{"compound": "yttrium(III) sulfide", "space_group": "Pnma", "system": "small electron polaron", "method": "r²SCAN", "remark": "no self-trapped carrier was found", "trapping energy E_trap [eV]": 0.00}
{"compound": "AlCdAsSe", "space_group": "R3m", "system": "small electron polaron", "method": "r2SCAN+rVV10", "remark": "no self-trapped carrier was found", "trapping energy E_trap [eV]": 0.00}
{"compound": "perovskite BaZrS3", "space_group": "Pnma", "system": "self-trapped electron", "method": "r2SCAN+rVV10", "remark": "no self-trapped carrier was found", "trapping energy E_trap [eV]": 0.00}
{"compound": "barium hexaselenohypodiphosphate", "space_group": "P2₁/c", "system": "small electron polaron", "method": "r2SCAN+rVV10", "trapping energy E_trap [eV]": 0.25, "trap level below the conduction band edge [eV]": 1.11, "strain energy of the distorted lattice [eV]": 0.86}